| crystal | space group | method | energy of mixing from ZnO and CdO in the P63mc structure [meV/atom] |
|---|---|---|---|
| ZnCd5O6 | P31m | hybrid DFT (HSE06) | 7.934 |